compound, case, functional, remark, result
Fe(110)/anti-anatase-type Mo2N(101) stack, -, r2SCAN+rVV10, -, interface distance d_int 1.45 Å
tetragonal Ba4As2O(110)/hexagonal Sr3GaN3(10-11) junction, -, r2SCAN+rVV10 with HSE06 band edges, -, E_v(Ba4As2O) - E_v(Sr3GaN3) 0.89 eV; E_c(Ba4As2O) - E_c(Sr3GaN3) 0.61 eV
RuAl(110)/δ-MoN-type MoN(0001) stack, -, r2SCAN+rVV10, -, interface distance d_int 1.38 Å
trigonal Se(10-10) on tetragonal BaTiO3(110), -, r2SCAN+rVV10, -, work of separation 0.32 J/m2; d_min (film–substrate) 2.57 Å; interface dipole Δ -0.03 eV
Pt(111)/berlinite-type AlPO4(10−12) stack, -, r2SCAN+rVV10, -, interface distance d_int 2.16 Å
SiSn (9.375% Sn)/SiGe (43.75% Ge) on Si0.40625Ge0.59375(001), -, HSE06 + spin-orbit coupling, -, E_c(Si0.5625Ge0.4375) - E_c(Si0.90625Sn0.09375) 0.187 eV; E_v(Si0.90625Sn0.09375) - E_v(Si0.5625Ge0.4375) -0.084 eV; calculated bandgap of Si0.90625Sn0.09375 0.793 eV; calculated bandgap of Si0.5625Ge0.4375 0.896 eV
P-3m1 NiTe2(0001) on P-3c1 Mg4Ta2O9(0001), -, r2SCAN+rVV10 with HSE06 band edges, this method failed a lab check: a barrier's change between two metals on one substrate, E_c − E_F at the interface 3.98 eV; E_F − E_v at the interface 1.91 eV
"largely disordered BaRe on top of a-HfO2, with 4.5 O/nm² at the interface", -, r²SCAN, a learned potential made the glass; this method failed its lab check, effective work function 3.423 eV
"tetragonal ZnSiAs2(101)/tetragonal ZnSnP2(101) junction, fit 2", -, r2SCAN+rVV10 with HSE06 band edges, not checked against measurements, E_v(ZnSiAs2) - E_v(ZnSnP2) 0.23 eV; E_c(ZnSiAs2) - E_c(ZnSnP2) 0.20 eV
HfC on InP(001), -, r²SCAN, -, interfacial energy γ 0.66 J/m2
crystalline MoTa on amorphous HfO2 with 2 O/nm² between them, -, r²SCAN, a learned potential made the glass; this method failed its lab check, effective work function 3.989 eV
GaAs0.625P0.375/AlAs0.25P0.75 on GaAs(001), -, HSE06 + spin-orbit coupling, -, E_c(AlAs0.25P0.75) - E_c(GaAs0.625P0.375) -0.439 eV; E_v(GaAs0.625P0.375) - E_v(AlAs0.25P0.75) 0.704 eV; calculated bandgap of GaAs0.625P0.375 1.605 eV; calculated bandgap of AlAs0.25P0.75 1.870 eV
cubic RhSi(110) on cubic CdTe(110), -, r2SCAN+rVV10, this method failed a lab check: work of separation, work of separation 0.93 J/m2
H_i at the Mo(110)/4H-SiC(0001) interface, 2D concentration of 1.22×10¹⁴ atoms per cm², r²SCAN, the cell has a built-in field; a lone dopant may differ; an idealized interface; this method failed its lab check on Si and Ge, Φ_Bn 1.67 eV; p-type SBH 0.93 eV
CdSTe (31.25% Te)/Hg0.625Cd0.375S0.25Se0.75 on GaSb(001), -, HSE06 + spin-orbit coupling, -, E_c(Hg0.625Cd0.375S0.25Se0.75) - E_c(CdS0.6875Te0.3125) -0.891 eV; E_v(CdS0.6875Te0.3125) - E_v(Hg0.625Cd0.375S0.25Se0.75) 0.017 eV; calculated bandgap of CdS0.6875Te0.3125 1.298 eV; calculated bandgap of Hg0.625Cd0.375S0.25Se0.75 0.424 eV
amorphous SiO2/largely crystalline HfO2 with a mixed oxide layer of 75% Eu and 25% Rb, -, r2SCAN with HSE06's opening, a learned potential made the glass; 4f levels left out, calculated bandgap (slab calculation) 4.818 eV
bilayer with MoSTe on top of HfSeS, -, r2SCAN+rVV10 with HSE06 band edges, "unreliable, as it has next to no gap", E_c(MoSTe) - E_c(HfSeS) 1.318 eV
trigonal Ta2C(0001) on tetragonal AgInS2(110), -, r2SCAN+rVV10, this method failed a lab check: work of separation, work of separation 3.03 J/m2
cubic SrMnO3(100) with an orthorhombic CrB4(101) overlayer, -, r2SCAN+rVV10 with HSE06 band edges, this method failed a lab check: a barrier's change between two metals on one substrate, E_c − E_F at the interface 0.74 eV; E_F − E_v at the interface 1.21 eV
tetragonal TiSb2(112) on orthorhombic Mg2PN3(100), -, r2SCAN+rVV10, -, d_min (film–substrate) 2.17 Å; interface dipole Δ 2.57 eV
ZrNi2Ga/O-terminated diamond(111), -, r2SCAN with HSE06 band edges, this method failed its lab check, E_c − E_F at the interface 4.44 eV; E_F − E_v at the interface 0.86 eV
hexagonal AlN(11-20)/rhombohedral IrF3(01-12) junction, -, r2SCAN+rVV10 with HSE06 band edges, -, E_v(AlN) - E_v(IrF3) 0.04 eV; E_c(AlN) - E_c(IrF3) 2.45 eV
C in place of Si at the interface of WSi2(110) on Si(111), 1.95×10¹⁴ per cm², HSE, the contact is strongly strained; a lone dopant may differ; an idealized interface; the same calculation in r2SCAN failed its lab check, ΔE_seg (bulk Si → interface) -1.07 eV; interfacial segregation energy relative to bulk WSi2 -3.09 eV; relative solute energy in bulk WSi2 (solute in bulk Si taken as zero) 2.02 eV
bilayer with MoSeS on top of Mo0.5W0.5S2, -, r2SCAN+rVV10 with HSE06 band edges, this method failed a lab check: barrier for holes, E_v(Mo0.5W0.5S2) - E_v(MoSeS) 0.232 eV